Calculated properties

r2SCAN+rVV10 gives 51Ta$_{2}$O$_{5}$·31Al$_{2}$O$_{3}$·18Nb$_{2}$O$_{5}$ glass (remark: a learned potential made the glass; this method failed its lab check; its conductivities tend to be low) a Allen-Feldman thermal conductivity at 300 K of 0.705 W/(m K) and a thermal diffusivity at 300 K of 0.321 mm²/s. r2SCAN+rVV10 predicts that C$_{82}$H$_{18}$ glass (at.%, 2.378 g/cc) (remark: a learned potential made the glass; this method failed its lab check; its conductivities tend to be low) has a Allen-Feldman thermal conductivity at 300 K of 1.63 W/(m K) and a thermal diffusivity at 300 K of 0.872 mm²/s. r2SCAN+rVV10 gives amorphous Si74Y15Ge11 oxide (remark: a learned potential made the glass; this method failed its lab check; its conductivities tend to be low) a Allen-Feldman thermal conductivity at 300 K of 0.758 W/(m K) and a thermal diffusivity at 300 K of 0.420 mm²/s. r2SCAN+rVV10 gives In$_{15}$Se$_{66}$S$_{19}$ glass (remark: a learned potential made the glass; this method failed its lab check; its conductivities tend to be low) a Allen-Feldman thermal conductivity at 300 K of 0.146 W/(m K) and a thermal diffusivity at 300 K of 0.107 mm²/s. r2SCAN+rVV10 gives amorphous Ge31Se52Te17 (remark: a learned potential made the glass; this method failed its lab check; its conductivities tend to be low) a Allen-Feldman thermal conductivity at 300 K of 0.139 W/(m K) and a thermal diffusivity at 300 K of 0.112 mm²/s. r2SCAN+rVV10 predicts that 95.8ZrO$_{2}$·4.2La$_{2}$O$_{3}$ glass (remark: a learned potential made the glass; this method failed its lab check; its conductivities tend to be low) has a Allen-Feldman thermal conductivity at 300 K of 1.00 W/(m K) and a thermal diffusivity at 300 K of 0.405 mm²/s. r2SCAN+rVV10 gives amorphous Zn70Zr22In8 oxide (remark: a learned potential made the glass; this method failed its lab check; its conductivities tend to be low) a Allen-Feldman thermal conductivity at 300 K of 0.850 W/(m K) and a thermal diffusivity at 300 K of 0.321 mm²/s. r2SCAN+rVV10 predicts that 72.1ZnO·9.3Ga$_{2}$O$_{3}$·18.6GeO$_{2}$ glass (remark: a learned potential made the glass; this method failed its lab check; its conductivities tend to be low) has a Allen-Feldman thermal conductivity at 300 K of 0.766 W/(m K) and a thermal diffusivity at 300 K of 0.289 mm²/s. r2SCAN+rVV10 gives 88.9HfO$_{2}$·8.3Ta$_{2}$O$_{5}$·2.8La$_{2}$O$_{3}$ glass (remark: a learned potential made the glass; this method failed its lab check; its conductivities tend to be low) a Allen-Feldman thermal conductivity at 300 K of 0.817 W/(m K) and a thermal diffusivity at 300 K of 0.328 mm²/s. r2SCAN+rVV10 predicts that Si$_{71}$C$_{23}$O$_{6}$ glass (2.424 g/cc) (remark: a learned potential made the glass; this method failed its lab check; its conductivities tend to be low) has a Allen-Feldman thermal conductivity at 300 K of 0.759 W/(m K) and a thermal diffusivity at 300 K of 0.421 mm²/s. r2SCAN+rVV10 gives 43.9Ta$_{2}$O$_{5}$·56.1ZrO$_{2}$ glass (remark: a learned potential made the glass; this method failed its lab check; its conductivities tend to be low) a Allen-Feldman thermal conductivity at 300 K of 0.771 W/(m K) and a thermal diffusivity at 300 K of 0.337 mm²/s. r2SCAN+rVV10 predicts that amorphous La41Zr30Ta29 oxide (remark: a learned potential made the glass; this method failed its lab check; its conductivities tend to be low) has a Allen-Feldman thermal conductivity at 300 K of 0.763 W/(m K) and a thermal diffusivity at 300 K of 0.332 mm²/s. r2SCAN+rVV10 gives (ZnO)$_{0.6}$(SnO$_{2}$)$_{0.4}$ glass (remark: a learned potential made the glass; this method failed its lab check; its conductivities tend to be low) a Allen-Feldman thermal conductivity at 300 K of 0.830 W/(m K) and a thermal diffusivity at 300 K of 0.313 mm²/s. r2SCAN+rVV10 gives 69.5HfO$_{2}$·23.5SiO$_{2}$·7Y$_{2}$O$_{3}$ glass (remark: a learned potential made the glass; this method failed its lab check; its conductivities tend to be low) a Allen-Feldman thermal conductivity at 300 K of 0.728 W/(m K) and a thermal diffusivity at 300 K of 0.308 mm²/s. r2SCAN+rVV10 predicts that amorphous Si58La16Ti15B11 oxide (remark: a learned potential made the glass; this method failed its lab check; its conductivities tend to be low) has a Allen-Feldman thermal conductivity at 300 K of 0.683 W/(m K) and a thermal diffusivity at 300 K of 0.361 mm²/s. r2SCAN+rVV10 gives a-Zr₀.₈₄Hf₀.₁La₀.₀₆OxNy (N/(N+O) = 0.08) (remark: a learned potential made the glass; this method failed its lab check; its conductivities tend to be low) a Allen-Feldman thermal conductivity at 300 K of 0.944 W/(m K) and a thermal diffusivity at 300 K of 0.386 mm²/s. r2SCAN+rVV10 predicts that 52.6HfO$_{2}$·16.4La$_{2}$O$_{3}$·15.1Ta$_{2}$O$_{5}$·15.8SrO glass (remark: a learned potential made the glass; this method failed its lab check; its conductivities tend to be low) has a Allen-Feldman thermal conductivity at 300 K of 0.704 W/(m K) and a thermal diffusivity at 300 K of 0.308 mm²/s. r2SCAN+rVV10 predicts that amorphous Ge27Sb18Te55 (remark: a learned potential made the glass; this method failed its lab check; its conductivities tend to be low) has a Allen-Feldman thermal conductivity at 300 K of 0.157 W/(m K) and a thermal diffusivity at 300 K of 0.128 mm²/s. r2SCAN+rVV10 gives C$_{61}$H$_{39}$ glass (at.%, 1.654 g/cc) (remark: a learned potential made the glass; this method failed its lab check; its conductivities tend to be low) a Allen-Feldman thermal conductivity at 300 K of 0.931 W/(m K) and a thermal diffusivity at 300 K of 0.557 mm²/s. r2SCAN+rVV10 predicts that Al$_{0.82}$Hf$_{0.18}$O$_{0.667}$N$_{0.615}$ glass (remark: a learned potential made the glass; this method failed its lab check; its conductivities tend to be low) has a Allen-Feldman thermal conductivity at 300 K of 1.09 W/(m K) and a thermal diffusivity at 300 K of 0.458 mm²/s. r2SCAN+rVV10 gives (In$_{2}$O$_{3}$)$_{0.29}$(ZnO)$_{0.465}$(SnO$_{2}$)$_{0.245}$ glass (remark: a learned potential made the glass; this method failed its lab check; its conductivities tend to be low) a Allen-Feldman thermal conductivity at 300 K of 0.792 W/(m K) and a thermal diffusivity at 300 K of 0.307 mm²/s. r2SCAN+rVV10 predicts that 82.4SiO$_{2}$·17.6Y$_{2}$O$_{3}$ glass (remark: a learned potential made the glass; this method failed its lab check; its conductivities tend to be low) has a Allen-Feldman thermal conductivity at 300 K of 0.764 W/(m K) and a thermal diffusivity at 300 K of 0.389 mm²/s. r2SCAN+rVV10 gives Ge$_{22}$Te$_{5}$Se$_{66}$S$_{7}$ glass (remark: a learned potential made the glass; this method failed its lab check; its conductivities tend to be low) a Allen-Feldman thermal conductivity at 300 K of 0.132 W/(m K) and a thermal diffusivity at 300 K of 0.105 mm²/s. r2SCAN+rVV10 gives 68.2ZnO·13.6In$_{2}$O$_{3}$·18.2WO$_{3}$ glass (remark: a learned potential made the glass; this method failed its lab check; its conductivities tend to be low) a Allen-Feldman thermal conductivity at 300 K of 0.706 W/(m K) and a thermal diffusivity at 300 K of 0.276 mm²/s.